| formula | symmetry | method | minimum optical phonon frequency ω_min at the Γ point (imaginary modes negative) [cm⁻¹] |
|---|---|---|---|
| CoOsF6 | #148 | DFT (PBEsol) | 96.92 |
| Pt3Ni2Al | Cmmm | DFT (PBEsol) | 65.60 |